Simulation summary

a 2-atom Co cluster on Al(111), lowest flat-lying form
functional: r²SCAN+rVV10
shortest Co-Co distance in the cluster: 2.43 Å
shortest adsorbate–Al(surface) distance: 2.29 Å
net Hirshfeld spin moment of the cluster: 3.3 μ_B
cluster–substrate binding energy excluding the relaxation of the detached cluster (positive = bound): 5.13 eV

clean (111) facet of Pt, MoCl5 adsorbed on a full inhibitor layer of (dimethylamino)trimethylsilane (bound by SiMe3(NMe2) → SiC5H14N* + ½ H2; 1.8 per nm²), less one molecule per cell,, 1.67 nm² cell
functional: optB88-vdW//r²SCAN+rVV10
remark: not checked against measurements; its electronic state is in doubt
adsorption energy for molecular (undissociated) adsorption, negative if favourable: -3.01 eV

HfZrO4 (Pc), Al on Zr's site, polar orthorhombic phase, Hf and Zr in alternate (001) planes, charge 0, spin 1/2, about C1 symmetry, nucleus: Zr with 7 O at 2.00 to 2.47 Å, 2.47 Å from the atom with the most spin
functional: r²SCAN on HSE06 geometries
remark: a lower, rearranged state exists
C_Q(⁹¹Zr): -37.6 MHz
atomic spin population (Voronoi partitioning): -0.008 electrons

orthorhombic Si2ON2 (Cmc21), Pb_{Si} center
functional: DD-RSH-CAM
closest lead–oxygen distance, charge state -2: 2.12 Å
magnitude of the Pb displacement from its lattice site for defect charge -2: 1.64 Å
closest lead–nitrogen distance, charge state -4: 2.29 Å
magnitude of the Pb displacement from its lattice site for defect charge -4: 1.63 Å

transfer of one hydrogen atom from adsorbed Mo(NH)F5 to the Mo/N-terminated β-Mo2N(001) surface to leave adsorbed MoNF5
functional: r²SCAN+rVV10//rev-vdW-DF2
remark: this method puts whole depositions too far uphill; may include the slab's own magnetism
reaction energy for separately adsorbed reactants and products: -0.68 eV

m-HfO2, Ti_{Hf} center, net spin 0 μB at charge 0 and 1 μB at charge -1
functional: HSE06
total mass-weighted distortion ΔQ (0/-1): 1.57 amu^½ Å
ΔR_max between charge states 0 and -1: 0.12 Å

O vacancy occupied by a single H atom in amorphous In-Ga-Zn-O (In:Ga:Zn = 1:2:1), mean over 7 sites with 1 In + 2 Ga around the site
functional: HSE06
remark: a learned potential made the glass; not checked against measurements; in r2SCAN it would probably ionise first at some sites
lowest single-hop barrier from metal-bound H to hydroxyl, charge state +1: 1.27 eV

2H-AlN, N_{i} center, charge +1, spin 1, about Cs symmetry, nucleus: Al with 4 N at 1.85 to 1.92 Å, 1.92 Å from the atom with the most spin
functional: HSE06
remark: the isotropic part lacks core polarization
isotropic hyperfine parameter a for ²⁷Al: 19.6 MHz
²⁷Al anisotropic hyperfine constant b (A∥ = a + 2b): 4.30 MHz

cubic C (Fd-3m), Ge_{C} center, with the pure elements as reservoirs
functional: r²SCAN with HSE06 band edges
remark: not converged with the cell's size; not checked against measurements
defect formation energy with E_F halfway between the VBM and CBM: 6.83 eV
most stable charge state with the Fermi level at midgap: 0.00 e

atomic O adsorbed on InP(100)-(2×2), ending in P dimers with one H each, coverage 0.72 per nm²
functional: rev-vdW-DF2//r²SCAN+rVV10
remark: not checked against measurements; a bond of the surface opens
E_slab+ads − E_slab − E_ads,free: -5.55 eV
adsorption energy referenced to half a gas-phase O2 molecule: -2.47 eV

phosphorus–nickel neutral-atom pair in isolation, lowest electronic state found, head-on collision, by centre-of-mass energy
functional: scalar-relativistic MP2
remark: not checked against measurements; far from CCSD(T), as second order isn't enough
distance of closest approach r_0 at E = 10 eV: 1.289 Å

decomposition of surface-bound NH2NH to surface-bound NHNH and H on Ir(111) with 13.6 coadsorbed F atoms per nm², 1.03 nm² cell
functional: harmonic transition-state theory on r²SCAN+rVV10//rev-vdW-DF2
remark: the same calculation in rev-vdW-DF2 missed its lab check on clean surfaces' barriers; the barrier may be too high, as the path starts above the reactants' lowest state
decadic logarithm of the forward rate coefficient in s⁻¹ at 200 °C: 0.4
decadic logarithm of the forward rate coefficient in s⁻¹ at 300 °C: 2.7
decadic logarithm of the forward rate coefficient in s⁻¹ at 400 °C: 4.3
lg(k_rev/s⁻¹) at 300 °C, site-normalised, unit coverages: 4.5

polar orthorhombic HfO2 (space group 29) with cation-site Y at 6.25% and compensating O vacancies on 1.56% of the O sublattice, (001) film at +3% biaxial strain, one quasi-random Hf30Y2O63 cell, single domain, axis 1 the long one and 3 along the polarization as counted from fluorite
functional: r²SCAN+rVV10
remark: not checked against measurements
elastic tensor component C11: 123 GPa
elastic tensor component C22: 337 GPa
elastic tensor component C33: 328 GPa
elastic tensor component C23: 91 GPa
elastic tensor component C13: 29 GPa
elastic tensor component C12: 16 GPa

low-density amorphous InGaZnO4 (5.53 g/cm³), In atom (with a share of the trapped electrons; neighbours O at 2.07, 2.19 and 2.23 Å; nearest metal In at 2.93 Å; 2.23 Å from the defect) at an O vacancy holding one H (charge -1; as H on metal; the missing O was bonded to 3 In and 1 Ga; nearest metals Ga at 2.0 Å, In at 2.2 Å, In at 2.3 Å, In at 2.7 Å and In at 3.0 Å)
functional: r²SCAN ΔSCF
remark: not checked against measurements; a learned potential made the glass; metals trap two of the electrons, and in HSE06 such forms are almost never as stable as charge +1; without the cell's charged background, about 0.2 eV higher per unit of positive charge
ΔBE(In 3d) relative to the In mean in the defect-free film: 0.00 eV

CHCHCHCHCHC* → CHCHCCHCHC* + H* on Ni(111)
functional: harmonic transition-state theory on rev-vdW-DF2
remark: this method missed its lab check on barriers
decadic logarithm of the forward rate coefficient in s⁻¹ at 200 °C: 8.1
decadic logarithm of the forward rate coefficient in s⁻¹ at 300 °C: 9.1
decadic logarithm of the forward rate coefficient in s⁻¹ at 400 °C: 9.8
lg(k_rev/s⁻¹) at 300 °C, site-normalised, unit coverages: 8.3

the reaction Co(EtCp)* → Co* + (EtCp)* on Al/Co-terminated CoAl(110)
functional: rev-vdW-DF2
remark: this method puts whole depositions too far uphill; the program warned about an electronic state
reaction energy for separately adsorbed reactants and products: 0.71 eV

homogeneous gas reaction in which Co(CO)2(NO) oxidatively adds Si2H6 to afford Co(SiH3)2(CO)2(NO)
functional: PBE0-D3(BJ)//ωB97X-D3(BJ)
remark: the same calculation in ωB97M-V missed its lab check on activation energies; spin-contaminated
enthalpy of the singlet transition state for step 2 of 2 relative to the separated reactants at 298 K: -21.4 kJ/mol

clean Ge(100)-p(2×2) surface with asymmetric dimers, reacted NF3 (split into F2N (on Ge) and F (on Ge)), coverage 0.78 per nm²
functional: r²SCAN on r²SCAN+rVV10 geometries
remark: other products may be lower
adsorbate-induced VL shift vs. the surface before adsorption: 0.66 eV

reversible dissociation of C2H3N3(aq) to C2H2N3⁻(aq) and H⁺(aq), ligand, in any protonation state: 1,2,3-triazole
functional: ωB97M-V/SMD//B3LYP-D4 with 12 explicit outer waters
remark: the method's mean absolute error on like measurements is 1.1 log units
acid dissociation constant (pKa) at 25 °C: 9.1
standard molar Gibbs energy of reaction at 25 °C: 52.1 kJ/mol

amorphous Al2O3 surface with F at an areal density of 7.2 atoms/nm², C atom (bonded to 3 H and C; C-C 1.54 Å; one of 2 alike) of intact adsorbed AlEt3, coverage 0.90 per nm²
functional: PBEsol ΔSCF on r²SCAN+rVV10 geometries
remark: not checked against measurements; one small patch, and a learned potential made the glass; the surface is metastable, as it has a lower form; partly dissociated, with a bond stretched by over 18%; a bond of the surface opens
carbon 1s core-electron binding energy shift (ΔCEBE) relative to the C site bonded to 3 H and one C in gaseous Al(C2H5)3: -0.02 eV

methylated a-SiO2 slab modeling SiOCH, bearing 2.8 Si-CH3 groups and 1.4 OH groups per nm², reaction C4H12NSi* + NH3 → C4H14N2Si + H* at a full inhibitor layer of bis(dimethylamino)dimethylsilane (bound by SiMe2(NMe2)2 + H* → SiC4H12N* + C2H7N; 0.7 per nm²), 1.45 nm² cell
functional: r²SCAN+rVV10
remark: this method missed its lab check on layers' densities and losses; one patch of a glass that a learned potential made; the slab may have a lower form
barrier height measured from the adsorbed state: 1.47 eV
ΔE‡ relative to the separated reactants: 1.10 eV
ΔE_rxn (separated reactants → adsorbed products): 0.22 eV
ΔE_r for non-interacting reactants going to non-interacting products: 1.14 eV
gaseous product desorption energy: 0.93 eV

CH2N* → HCN* + H* on the Ni/Si-terminated NiSi(010) surface (lattice parameters b < a < c)
functional: harmonic transition-state theory on r²SCAN+rVV10//rev-vdW-DF2
remark: the same calculation in rev-vdW-DF2 missed its lab check on barriers
decadic logarithm of the forward rate coefficient in s⁻¹ at 200 °C: 3.6
decadic logarithm of the forward rate coefficient in s⁻¹ at 300 °C: 5.3
decadic logarithm of the forward rate coefficient in s⁻¹ at 400 °C: 6.6
lg(k_rev/s⁻¹) at 300 °C, site-normalised, unit coverages: 3.7

anatase-phase TiO2 in which 2 Zn and 4 Ta replace Ti atoms in a cell of 12 formula units, lowest arrangement found, stress-free, space group P-1, the ideal anatase cell's axes a ≤ b, single domain at 0 K and fixed strain
functional: r²SCAN+rVV10 with PBEsol's Born charges and ε∞
remark: this method missed its lab check
differential permittivity along a averaged over fields from −1 to +1 MV/cm: 42.0
induced polarization along the a axis at E = 1 MV/cm: 3.63 μC cm⁻²
stored energy density at 1 MV/cm along a: 1.81 J/cm³

uncovered (110) face of molybdenum, N atom (bonded to 2 C and Ti, and to Mo of the surface; one of 3 alike) of intact adsorbed Ti(NMe2)4, coverage 0.89 per nm²
functional: r²SCAN ΔSCF on r²SCAN+rVV10 geometries
remark: not checked against measurements
N 1s binding energy shift with respect to N bound to 2 C and one Ti in gas-phase TDMAT (work function of the adsorbate-free surface added): 0.44 eV
initial-state part of the N 1s shift (relative to N bonded to 2 C and Ti in gaseous Ti(NMe2)4, after adding the adsorbate-free surface's work function): 2.52 eV
final-state (screening) part of the N 1s shift (relative to N bonded to 2 C and Ti in gaseous Ti(NMe2)4, after adding the adsorbate-free surface's work function): -2.08 eV